First-principles data

Q: What does DFT (PBEsol) give for Br substituting for Cl (6-fold site) in Li6FeCl8 [Fm-3m] (12.5% Br) (remark: doubtful: the average over energy may be far from the value at the Fermi level itself, and can even change the other way)?
A: The electronic density of states near the Fermi level (within about 0.4 eV) is 0.280 states/eV per atom.

Q: What does rVV10 give for monoclinic Zr$_2$WTiTe$_8$ [C2/m]?
A: The electronic density of states near the Fermi level (within about 0.4 eV) is 0.597 states/eV per atom.

Task: estimate the TASK result for a neutral Ta vacancy (VTa) in tetragonal Ti$_2$TaGe$_2$ [P4/mbm] (30 atoms/cell).
Answer: electronic density of states near the Fermi level (within about 0.4 eV) 0.515 states/eV per atom

Task: estimate the r2SCAN+SOC result for tetragonal ScPd$_4$As$_2$ [P4$_2$/mnm].
Answer: electronic density of states near the Fermi level (within about 0.4 eV) 0.555 states/eV per atom

Task: estimate the DFT (PBEsol) result for a neutral Cu vacancy (next to 2 Au and 6 Sn) in Au2Cu3InSn6 [P-3m1] (36-atom cell).
Answer: electronic density of states near the Fermi level (within about 0.4 eV) 0.394 states/eV per atom

Q: What does r2SCAN+rVV10 give for cubic RhP$_3$ [Im$\bar{3}$]?
A: The electronic density of states near the Fermi level (within about 0.4 eV) is 0.122 states/eV per atom.

Task: estimate the DFT (PBEsol) result for monoclinic AgSbSe$_3$ [C2/m].
Answer: electronic density of states near the Fermi level (within about 0.4 eV) 0.425 states/eV per atom

Task: estimate the GAM result for neutral Sc on the Zn site (ScZn) in tetragonal ordered Mg$_{0.5}$Zn$_{0.5}$Sc [P4/mmm] (32 atoms/cell).
Answer: electronic density of states near the Fermi level (within about 0.4 eV) 1.058 states/eV per atom

Q: What does DFT (r2SCAN) give for monoclinic Ca$_5$In$_2$ [C2/c]?
A: The electronic density of states near the Fermi level (within about 0.4 eV) is 0.569 states/eV per atom.

Q: What does OFR2 give for Y8IrSi15 [P-6m2]?
A: The electronic density of states near the Fermi level (within about 0.4 eV) is 0.406 states/eV per atom.

Q: What does DFT (PBEsol) give for Ba8Pt3S [R-3m]?
A: The electronic density of states near the Fermi level (within about 0.4 eV) is 0.728 states/eV per atom, the VRH shear modulus G is 6.41 GPa, the Young's modulus E in the Hill approximation is 16.92 GPa, the elastic constant C$_{11}$ is 34.59 GPa, the elastic constant C$_{12}$ is 13.20 GPa and the elastic constant C$_{13}$ is 8.36 GPa.

Q: What does hybrid DFT (HSE06) give for neutral N in an interstitial position (N$_{\mathrm{i}}$) in cubic Ti$_2$MoPd [Fm$\bar{3}$m] (32 atoms/cell)?
A: The electronic density of states near the Fermi level (within about 0.4 eV) is 0.390 states/eV per atom.

Task: estimate the DFT (PBEsol) result for Pd substituting for Si (next to 4 Hf and 4 Si) in HfSi2 [C2/c] (1 in 20).
Answer: electronic density of states near the Fermi level (within about 0.4 eV) 0.252 states/eV per atom

Task: estimate the hybrid DFT (HSE06) result for a neutral Au interstitial (Au$_{\mathrm{i}}$) in tetragonal Sr$_2$AuBi [P4/mmm] (32 atoms/cell).
Answer: electronic density of states near the Fermi level (within about 0.4 eV) 0.258 states/eV per atom

Q: What does optB88-vdW give for a substitutional Sn impurity at the Pt site (SnPt) in rhombohedral PtTe [R$\bar{3}$m] (12.5% Sn-doped)?
A: The electronic density of states near the Fermi level (within about 0.4 eV) is 0.511 states/eV per atom.

Q: What does DFT (r2SCAN) give for a substitutional vanadium impurity at the Ti site (next to 5 C and 1 N) in tetragonal TiHfCN [P4mm] (1-in-12 replacement)?
A: The electronic density of states near the Fermi level (within about 0.4 eV) is 0.292 states/eV per atom.

Q: What does MS-PBEl give for orthorhombic La$_4$Pt$_3$Au [Pmm2]?
A: The electronic density of states near the Fermi level (within about 0.4 eV) is 0.755 states/eV per atom.

Task: estimate the r2SCAN+rVV10+SOC result for a neutral Si interstitial (Si$_{\mathrm{i}}$) in orthorhombic Zr$_3$Ni$_4$Si$_4$ [Immm] (33 atoms/cell).
Answer: electronic density of states near the Fermi level (within about 0.4 eV) 0.407 states/eV per atom

Task: estimate the r2SCAN+SOC result for tetragonal Y$_2$Ir$_4$GeSi$_3$ [P$\bar{4}$m2].
Answer: electronic density of states near the Fermi level (within about 0.4 eV) 0.419 states/eV per atom

Task: estimate the r2SCAN+rVV10 result for In substituting for Au (site 2 of 3) in La2Au4AgGa3 [C222] (1 in 12).
Answer: electronic density of states near the Fermi level (within about 0.4 eV) 0.514 states/eV per atom

Task: estimate the mTASK result for neutral Mg on the Zn site (MgZn) in trigonal Mg$_6$ZnAl [P3m1] (72 atoms/cell).
Answer: electronic density of states near the Fermi level (within about 0.4 eV) 0.307 states/eV per atom

Q: What does hybrid DFT (HSE06) give for a neutral Nb vacancy in Hf2NbAg [P4/mmm] (32-atom cell)?
A: The electronic density of states near the Fermi level (within about 0.4 eV) is 0.827 states/eV per atom.

Q: What does HSEsol give for a neutral Zn vacancy (VZn) (8-fold site) in trigonal La$_2$Au$_3$Zn$_6$ [P31m] (33 atoms/cell)?
A: The electronic density of states near the Fermi level (within about 0.4 eV) is 0.510 states/eV per atom.

Q: What does hybrid DFT (HSE06) give for Ta2W3C5 [P-6m2]?
A: The electronic density of states near the Fermi level (within about 0.4 eV) is 0.324 states/eV per atom.